Formula; Symmetry; System; Theory; Remark; Result
4H-SiC; -; Al_C, 4H polytype, hexagonal (h) C site, charge -1; HSE06; from a small supercell, whose images affect the defect strongly; "d(Al–Si) for the 3 closest Si atoms 2.16 Å; force constant k of the Al–Si stretch (3 nearest Si atoms) 18.5 eV/Å²; separation between aluminum and its 4th closest neighboring silicon atom 2.19 Å; k_stretch(Al–Si) for the 4th nearest Si 16.5 eV/Å²"
ZnInGaO4; R3m, no. 160; Sn_In, ordered model, charge +1, no free-carrier scattering, 1e20 defects/cm³, averaged over directions; PBEsol (partly with r2SCAN force constants) + T-matrix and Boltzmann transport; "the same calculation in r2SCAN missed its lab check on dopants that give free carriers; the defect's scattering is probably a little low; the real, disordered material conducts heat much less well"; "κph at 300 K for a 20 nm phonon-boundary scattering length 5.34 W/(m K); κph at 300 K for a 100 nm phonon-boundary scattering length 9.55 W/(m K); κph at 300 K for a 1000 nm phonon-boundary scattering length 16.2 W/(m K)"
a-InGaZnO (In:Ga:Zn = 2:1:2); -; "O atom (bonded to 2 Ga and 2 Zn; 2.86 Å from the defect) at an O vacancy holding two H (charge 0; as two H on metals; the missing O was bonded to 3 In and 1 Ga; nearest metals Ga at 1.9 Å, In at 2.3 Å, In at 2.6 Å, In at 2.6 Å and Ga at 3.3 Å)"; r2SCAN; "not checked against measurements; a learned potential made the glass; with the core hole its sign may differ"; "O 1s BE shift (initial state only) vs. mean O BE of the defect-free film 0.50 eV; initial-state O 1s core-level shift (CLS) from the same atom's binding energy in the pristine structure 0.06 eV"
GaN (P63mc) with Sn on 1.39% of the Ga sites (6.1×10²⁰ cm⁻³); -; periodic array of neutral dopants, at the undoped r2SCAN lattice, no spin-orbit coupling; r2SCAN; not checked against measurements; EF − EC 0.927 eV
CN* → C* + N* on Al/Rh-terminated RhAl(110); -; -; rev-vdW-DF2; not checked against measurements; ΔE_rxn (species adsorbed separately) 1.50 eV
first transition state in the aqueous cleavage of the Si-Si bond of SiH2(SiH3)-SiH3 (a cluster model of silicon) by HF with acetic acid; -; "3 further explicit waters, etchant at 1 mol/L, its parts already together, associative path; at this point: Si-F forms and 3 H transfers"; ωB97M-V/SMD//B3LYP-D4; -; "WBI(Si–Si_leaving) 0.84; intrinsic atomic orbital (IAO) charge on the Si center 0.50 e; IAO partial charge of the leaving silicon atom 0.20 e; Si-F Wiberg bond order (forming bond) 0.26"
Si2H6(a) → SiH3SiH2(a) + H(a) on the Mo(110) surface with a preadsorbed oxygen density of 8.0 atoms/nm²; -; 1.12 nm² cell; harmonic transition-state theory on r2SCAN+rVV10//rev-vdW-DF2; "the same calculation in rev-vdW-DF2 missed its lab check on clean surfaces' barriers; the layer rearranges into a higher form than its reference, and a lower one may exist; an adsorbate has partly split; an adsorbed state may be short-lived; it may split as it lands"; "log10 k_fwd (s⁻¹) at 200 °C 12.7; log10 k_fwd (s⁻¹) at 300 °C 12.7; log10 k_fwd (s⁻¹) at 400 °C 12.8"
clean Ru(0001) surface; -; "reaction [C11H19O2]* + Ru(EtCp)2 → EtCp* + [C11H19O2]Ru(EtCp)* (Ru(EtCp)2 = bis(ethylcyclopentadienyl)ruthenium) at a full inhibitor layer of 2,2,6,6-tetramethyl-3,5-heptanedione (enol) (bound by Hthd → C11H19O2* + ½ H2; 1.9 per nm²), 1.57 nm² cell, gas at 10 Pa"; transition-state theory on rev-vdW-DF2//r2SCAN+rVV10; "not checked against measurements; from a constrained structure, not a true saddle; the final products' energy is unknown; with estimated vibrations"; "log10(r_net / s⁻¹) per site at 150 °C, competing reactions neglected -71.7; log10(r_net / s⁻¹) per site at 250 °C, competing reactions neglected -58.3; log10(r_net / s⁻¹) per site at 350 °C, competing reactions neglected -49.1"
single Cl atom adsorbed on the fcc Cu(100) surface in each periodic cell; -; 102 Å² surface cell; PBEsol + Boltzmann transport; the same calculation in r2SCAN missed its lab check; "diffusivity of surface scattering, 1 - p (0 if perfectly specular) 0.182; thickness-normalized surface resistivity contribution, Δρ·t per surface, thick film 2.09 μΩ cm nm; non-specular (diffuse) scattering cross section per defect 18.0 Å²; excess ρ·t over the clean surface for a normalized defect density of 1 nm⁻² 2.07 μΩ cm nm"
Pt adatom on a free-standing 1H-WSe2 monolayer with two neighbouring V_Se2 column vacancies, top and bottom Se missing in each; -; -; RPBE on r2SCAN+rVV10 geometries; "not checked against measurements; leaving the opening costs more"; trans-sheet penetration energy barrier measured from the as-landed position 1.15 eV
single Ir adatom on Si(111), with one CH3 on each top Si atom; -; unreacted with the surface; rev-vdW-DF2; "the same calculation in r2SCAN+rVV10 missed its lab check; may include a change of the surface itself; an atom lies within the surface; rests on an intact structure that is metastable against reacting with the surface"; −E_ads, relative to the free atom (positive for stable adsorption) 3.89 eV
fluorine substituting for oxygen in amorphous indium gallium zinc oxide (In:Ga:Zn = 3:1:1); -; at an O site originally bonded to In at 2.06 Å, In at 2.06 Å, In at 2.17 Å, Fermi level at the conduction band minimum, against ½F2 and ½O2; r2SCAN; "a learned potential made the glass; not checked against measurements; one site in one model; in a larger cell the conduction band may take its electrons"; energy of formation for charge state -1 -0.29 eV
gaseous GeBrI2⁻; -; singlet, anion of: bromodiiodogermyl radical; ωB97X-D3(BJ); -; "q_Hirshfeld(Ge) 0.02 e; q_Hirshfeld(Br) -0.33 e; Hirshfeld atomic charge of each I -0.34 e"
(111) twin boundary in monoclinic ZrO2; -; -; r2SCAN; not checked against measurements; "work of separation W_sep to relaxed, clean crystal surfaces 1.72 J/m2; bulk cleavage energy on the grain boundary planes 2.70 J/m2"
α-AlF3; -; Ti_i; DD-RSH-CAM; "a lower state may be missing; this method missed its lab check on levels"; emission bandwidth at 300 K for electron capture by a center of charge +3 0.92 eV
HfO2 (polar orthorhombic Pca2₁) doped with Er on 6.25% of the cation sublattice and charge-balanced by vacancies on 1.56% of O sites; -; (111) film at 0% biaxial strain, one quasi-random Hf30Er2O63 cell, single domain, axis 1 the long one and 3 along the polarization as counted from fluorite; PBEsol; not checked against measurements; "elastic tensor component C44 85 GPa; elastic tensor component C55 81 GPa; elastic tensor component C66 118 GPa"
alpha-quartz SiO2; P3221, no. 154; (v_O + Hf_Si) complex, net spin 1 μB at charge +1 and 0 μB at charge 0; HISS; "one charge is never the lowest (negative U); such values missed their lab check"; "emission bandwidth at 0 K for electron capture by a center of charge +1 0.71 eV; emission linewidth at 0 K for hole capture by the 0 charge state 0.68 eV"
isolated neutral N–Pb diatomic system; -; lowest electronic state found, relative to the separate atoms; scalar-relativistic PBE0; "not checked against measurements; lacks spin-orbit coupling, which matters here"; "two-body interaction energy at 1.4 Å separation 7.608 eV; two-body interaction energy at 1.5 Å separation 3.137 eV; two-body interaction energy at 1.6 Å separation 0.456 eV; two-body interaction energy at 1.8 Å separation -1.795 eV; two-body interaction energy at 2 Å separation -2.206 eV"
(-111)-oriented monoclinic HfO2 after surface hydroxylation (2.3 × 10¹⁴ terminal and 2.3 × 10¹⁴ bridging OH groups/cm²); -; "C atom (bonded to 3 H and C; one of 2 alike) of intact adsorbed Hf(MeCp)2Me(OMe), coverage 0.76 per nm²"; HSE06 ΔSCF on r2SCAN+rVV10 geometries; its lab check passed, but had no case like this; carbon 1s ionisation energy referred to the adsorbate-free surface's vacuum level after calibration against a single measured line 289.83 eV
amorphous In-Ga-Zn oxide (In:Ga:Zn = 10:1:1); -; "In atom (bonded to 4 O; 3.11 Å from the defect) at an O vacancy (charge +2; the missing O was bonded to 3 In; nearest metals In at 2.3 Å, In at 2.3 Å, In at 2.5 Å, In at 3.1 Å and In at 3.2 Å)"; r2SCAN; "such values missed their lab check, which had only other elements; a learned potential made the glass"; "C_Q (e²qQ/h) of ¹¹⁵In 171 MHz; asymmetry parameter of the nuclear quadrupole interaction 0.67"
AlSb; F-43m, no. 216; 1/6[11-2](111) slip, in the glide set, with 2×10²⁰ free holes per cm³; r2SCAN; -; magnitude of the slip vector 2.522 Å
h-BN; -; Ta_i; HSE06; -; "nearest-neighbour distance dNN of Ta (neighbour: N), charge +2 2.32 Å; nearest-neighbour distance dNN of Ta (neighbour: N), charge +1 2.31 Å; nearest-neighbour distance dNN of Ta (neighbour: B), charge 0 2.31 Å; nearest-neighbour distance dNN of Ta (neighbour: B), charge -1 2.29 Å"
BF* → B* + F* on Ir(211); -; -; RPBE//rev-vdW-DF2; not checked against measurements; ΔE_rxn (species adsorbed separately) 0.98 eV
Y2Au2Sn; P42/mnm, no. 136; r2SCAN structure; r2SCAN with spin–orbit coupling + Boltzmann transport with a constant mean free path; "the same calculation in r2SCAN missed its lab check; so anisotropic that a polycrystal's value can lie far from the mean"; "apparent charge-carrier density from the modulus of the mean Hall constant at 295 K 1.72 ×10²² cm⁻³; μH(295 K) per nm of mean free path 1.20 cm²/(V s)"
*CH2CHCHC → *CHCHCHC + *H on NbSi2(10-12) (Si-terminated); -; -; rev-vdW-DF2; -; "stretched C-H bond length in the TS geometry (bond breaking) 1.72 Å; TS imaginary mode frequency with a frozen slab (absolute value) 992 cm⁻¹; Q_ads^TS (Bader, net) -2.61 e; ZPE correction to the forward barrier -0.16 eV"
polar orthorhombic (Pca21) ZrO2 with La on 12.5% of the cation sites and compensating vacancies on 3.12% of the O sites, with the dopants filling adjacent cation planes in turn, normal to the polar phase's b axis; -; stress-free, Zr28La4O62 cell, single domain, axis 1 the long one and 3 along the polarization as counted from fluorite; PBEsol; "not checked against measurements; linear only in small strains"; "piezoelectric coefficient d31 1.5 pm/V; piezoelectric coefficient d32 -4.1 pm/V; piezoelectric coefficient d15 -6.0 pm/V; piezoelectric coefficient d24 7.8 pm/V"
romarchite (SnO); -; Ru_i; HSE06; "an unsure finite-size correction; a lower state may be missing; less sure for a partly filled d or f shell; a charge may not be stable; this method missed its lab check"; "transition level ε(+2/+1) measured from the VBM 0.16 eV; transition level ε(+2/+1) measured down from the CBM 0.19 eV; transition level ε(+1/0) measured from the VBM 0.30 eV; transition level ε(+1/0) measured down from the CBM 0.04 eV"
a free-standing (110) film of 4 cation layers cut from rutile (P42/mnm) TiO2; -; 2×1 cell, with 1 NH3 taken up on each face per 38 Å² cell; HSE06 on r2SCAN+rVV10 geometries; "not checked against measurements; sensitive to the arrangement of H; the k-mesh can miss a band edge"; "ionisation energy (mean of both faces) 6.54 eV; electron affinity averaged over both surfaces 2.89 eV; calculated VBM–CBM gap (counting any surface states) 3.65 eV"
reaction Ti(N(CH3)2)2(NH)* → Ti(N(CH3)2)(NH)* + N(CH3)2* on N/Ti-terminated TiN(100); -; -; optB88-vdW//rev-vdW-DF2; this method puts whole depositions too far uphill; ΔE_rxn (species adsorbed separately) 1.25 eV
gas-phase reaction Ni(acac)2 → Ni(acac)(CH3) + CH3C(O)CHCO; -; acac: acetylacetonate; transition-state theory on CCSD(T)//PBE0-D3(BJ) with Lindemann falloff; "the same calculation in ωB97M-V missed its lab check on main-group rates; the saddle lies below the separated products; a ground state's spin is unsure; the program warned about an electronic state; a bond opens before this saddle, over an unknown barrier; the products need a change of spin"; lg(k_upper / s⁻¹) at 300 °C, 100 Pa of N2 -4.7
GeAsSe; Pnna, no. 52; B_i; DD-RSH-CAM; "a lower state may be missing; this method missed its lab check"; lower end of the stable charge-state range -1 e
amorphous Al2O3 surface with an F coverage of 7.2 nm⁻²; -; reaction Al* + 3 F* + SiBr4(g) → Al vacancy + AlF2Br(g) + SiFBr3(g) at a top Al atom (originally bonded to 2 O and 2 F), 1.11 nm² cell; HSE06-D3(BJ)//r2SCAN+rVV10; "r2SCAN+rVV10 missed its lab check on which materials etch; one patch of a glass that a learned potential made; the surface is metastable, as it has a lower form"; ΔE_rxn per atom removed (overall reaction) 2.95 eV